clean Pt(111) surface, one impact of a neutral 6.8 eV Xe atom, approach at 45° from perpendicular, extrapolated incoming path passing two first-layer Pt atoms at 0.88 and 1.29 Å, target temperature 0 K / RPBE molecular dynamics (remark: not checked against measurements; one trajectory, not a mean) / final kinetic energy of the scattered Xe atom: 3.86 eV / retained energy fraction of reflected Xe: 56.8 %